Computed values

crystal & method & remark & result \\
\hline
interface between crystalline Zr$_3$ScN$_4$ and amorphous ZrO$_2$, interfacial oxygen 4.5 nm⁻² & r2SCAN with HSE06 band edges & a learned potential made the glass; doubtful & hole barrier 3.778 eV \\
amorphous Lu$_{0.8}$Ti$_{0.2}$O$_{1.6}$/Si & dielectric-dependent PBE0 & a learned potential made the glass; this method failed its lab check & calculated insulator gap 5.571 eV \\
Pt(111)/1L Sb$_2$Te$_3$ & r2SCAN+rVV10 with HSE06 band edges & this method failed a lab check: a barrier's change between two contacts, against spectra & electron barrier 0.017 eV; hole barrier 0.717 eV \\
F$\bar{4}$3m GaSb(110)/R$\bar{3}$c LaAlO$_3$(11$\bar{2}$0) stack & r2SCAN+rVV10 with HSE06 band edges & - & valence offset (film less substrate) 3.86 eV; conduction offset (film less substrate) -0.77 eV \\
P6$_3$/mcm Sc$_5$Si$_3$(10$\bar{1}$0)/Pbam PbZrO$_3$(100) interface & r2SCAN+rVV10 & this method failed a lab check: work of separation & work of separation 1.67 J/m² \\
P$\bar{3}$m1 HfS$_2$(0001) covered by Fm$\bar{3}$m LaTe(100) & r2SCAN+rVV10 with HSE06 band edges & this method failed a lab check: a barrier's change between two metals on one substrate & electron barrier 0.24 eV; hole barrier 1.61 eV \\
Fm$\bar{3}$m TiN(100)/Amm2 BaTiO$_3$(100) interface & r2SCAN+rVV10 & - & shortest distance across 1.99 Å; interface dipole -1.35 eV \\
Fm-3m YSb(100) on Fm-3m HoS(100) & r2SCAN+rVV10 & - & work of separation 0.85 J/m²; shortest distance across 3.06 Å; contact potential 1.73 eV \\
P2$_1$/c Ca$_3$WO$_6$(10$\bar{1}$)/F$\bar{4}$3m InSb(110) interface & r2SCAN+rVV10 & - & work of separation 0.68 J/m²; shortest distance across 2.03 Å; interface dipole -0.73 eV \\
R$\bar{3}$m Bi$_2$GeTe$_4$(0001)/P2$_1$/c As$_2$S$_3$(010) stack & r2SCAN+rVV10 with HSE06 band edges & - & valence offset (film less substrate) 1.01 eV \\
I$\bar{4}$2m Cu$_2$CdSnTe$_4$(001)/F$\bar{4}$3m SiC(100) stack & r2SCAN+rVV10 with HSE06 band edges & - & valence offset (film less substrate) 2.07 eV; conduction offset (film less substrate) 0.36 eV \\
R$\bar{3}$m SnSb$_2$Te$_4$(0001)/Fd$\bar{3}$m La$_2$Zr$_2$O$_7$(110) interface & r2SCAN+rVV10 & - & work of separation 0.26 J/m²; shortest distance across 3.21 Å; interface dipole 0.03 eV \\
interface between largely disordered Pt$_3$Lu and amorphous HfO$_2$, interfacial oxygen 2 nm⁻² & r2SCAN & a learned potential made the glass; this method failed its lab check & effective work function 4.763 eV \\
Cu$_2$Sb/GaN(0001) & r2SCAN with HSE06 band edges & this method failed its lab check & electron barrier 0.90 eV; hole barrier 2.25 eV \\
Pnma Ru$_4$Si$_3$(001)/P6$_3$/mmc Ti$_2$AlC(0001) interface & r2SCAN+rVV10 & - & work of separation 4.93 J/m²; shortest distance across 2.46 Å; contact potential -0.23 eV \\
interface between Pt(111) and Hf-terminated SrHfO$_3$(010) (orthorhombic perovskite type) & r2SCAN+rVV10 with HSE06 band edges & - & electron barrier 3.49 eV \\
C2/m CuAl(001)/Pnma Sb$_2$Se$_3$(100) interface & r2SCAN+rVV10 & this method failed a lab check: work of separation & work of separation 0.98 J/m² \\
P$\bar{6}$m2 MoP(0001)/R$\bar{3}$m PtTe(0001) interface & r2SCAN+rVV10 & - & work of separation 2.44 J/m²; shortest distance across 2.61 Å; contact potential -0.60 eV \\
P63/mmc V2AlC(0001) on Pm-3m VTc(111) & r2SCAN+rVV10 & - & work of separation 5.03 J/m²; shortest distance across 2.26 Å; contact potential 0.81 eV \\
amorphous Pr0.9Sr0.1O1.45 on GaN & dielectric-dependent PBE0 & a learned potential made the glass; 4f levels left out & calculated insulator gap 4.901 eV \\
Sc$_3$CoC$_4$/AlGaN$_2$(0001) & r2SCAN with HSE06 band edges & this method failed its lab check & electron barrier 0.01 eV; hole barrier 4.17 eV \\
amorphous MgO$_{0.61}$N$_{0.26}$/Si$_3$Ge & r2SCAN & a learned potential made the glass; this method failed its lab check & insulator density 2.766 g/cm³; insulator's optical permittivity 3.708 \\
Ti$_5$Si$_3$/AlGaN$_2$(10$\bar{1}$0) & r2SCAN with HSE06 band edges & this method failed its lab check & electron barrier 1.30 eV; hole barrier 2.88 eV \\
Pnma NiGe(001)/Pna2$_1$ MgSiN$_2$(010) interface & r2SCAN+rVV10 & this method failed a lab check: work of separation & work of separation 1.77 J/m² \\